Simulation summary

With RPBE on rescaled r2SCAN geometries, we obtain for a suspended (100)-oriented film, 0.71 nm in thickness, of cubic cobalt disilicide (#225) (thickness 5 atomic layers, two Si-terminated surfaces, plus an ordered top-side H adlayer, areal density 7.1 at./nm²) (remark: this method missed its lab check on elements' work functions) an average work function of the top and bottom surfaces of 4.64 eV. With RPBE on rescaled r2SCAN geometries, we obtain for a free-standing 1.34 nm thick (110) film of Mo (Im-3m) (6 atomic layers) (remark: this method missed its lab check on elements' work functions) a workfunction ϕ of 4.40 eV. Calculations on a full inhibitor layer of HCOOH (bound by HCOOH → CHO2* + ½ H2) on clean tungsten (110) surface (1.48 nm² surface unit cell, packing density 7.4 molecules/nm²) with r2SCAN+rVV10 (remark: the full layer is bonded otherwise than a lone molecule) yield a vacuum level relative to the Fermi level, E_vac − E_F of 3.64 eV. Calculations on a suspended (111)-oriented film, 0.67 nm in thickness, of cubic iridium (#225) (3 atomic layers thick, top surface covered by an ordered nitrogen overlayer at 7.8 atoms nm⁻²) with PBEsol on rescaled r2SCAN geometries (remark: this method missed its lab check on elements' work functions) yield an average work function of the top and bottom surfaces of 5.90 eV. With DFT (r2SCAN), we obtain for a suspended (0001)-oriented film, 1.49 nm in thickness, of hexagonal ruthenium metal (#194) (number of atomic layers N = 7) (remark: this method missed its lab check on elements' work functions) a workfunction ϕ of 5.00 eV. Calculations on atomic N adlayer on Si-terminated NbSi2(10-12) (1.53 nm² of surface per periodic cell) with rev-vdW-DF2 (remark: the surface itself rearranges; lies above a mixture of thinner and denser layers in rev-vdW-DF2) yield a work function of the adsorbate-covered surface at 7.8 per nm² of 4.89 eV, an average Bader charge per adsorbate at a coverage of 7.8 nm⁻² of -1.90 e, a work function of the adsorbate-covered surface at 9.8 per nm² of 4.85 eV and an average Bader charge per adsorbate at a coverage of 9.8 nm⁻² of -1.90 e. Calculations on H adlayer on the mixed Al/Ru-terminated RuAl(110) surface (1.01 nm² of surface per periodic cell) with rev-vdW-DF2 yield a work function of the adsorbate-covered surface at 23.7 per nm² of 4.80 eV and an average Bader charge per adsorbate at a coverage of 23.7 nm⁻² of -0.19 e. Calculations on the CN* adlayer on Mo–Si-terminated tetragonal MoSi2(110) (1.25 nm² of surface per periodic cell) with rev-vdW-DF2 (remark: at best metastable in rev-vdW-DF2; a forced packing, past saturation) yield a work function of the adsorbate-covered surface at 16.8 per nm² of 9.64 eV and an average Bader charge per adsorbate at a coverage of 16.8 nm⁻² of -0.53 e. With RPBE on rescaled r2SCAN geometries, we obtain for a suspended (110)-oriented film, 1.17 nm in thickness, of cubic tantalum metal (#229) (5 atomic layers thick, top surface covered by an ordered oxygen overlayer at 6.5 atoms nm⁻²) (remark: this method missed its lab check on elements' work functions) an average work function of the top and bottom surfaces of 4.58 eV. With rev-vdW-DF2, we obtain for an adlayer of NO on Sc/Si-terminated ScSi(010) (axes c < a < b) (1.16 nm² cell) (remark: the surface itself rearranges; at best metastable in rev-vdW-DF2; the program warned about an electronic state) a work function of the adsorbate-covered surface at 6.9 per nm² of 3.74 eV and an average Bader charge per adsorbate at a coverage of 6.9 nm⁻² of -2.08 e. Calculations on an adlayer of atomic N on Ni/Si-terminated NiSi(010) (axes b < a < c) (1.16 nm² cell) with rev-vdW-DF2 yield a work function of the adsorbate-covered surface at 6.9 per nm² of 4.92 eV and an average Bader charge per adsorbate at a coverage of 6.9 nm⁻² of -1.95 e. Calculations on initially bare Al(110), after adsorbing 13.3 Br per nm² (0.90 nm² cell) with r2SCAN+rVV10 (remark: a rebuilt layer, which a real surface needn't reach; this method missed its lab check on level shifts) yield an electronic work function of 5.56 eV and a work function change upon surface modification of 1.38 eV.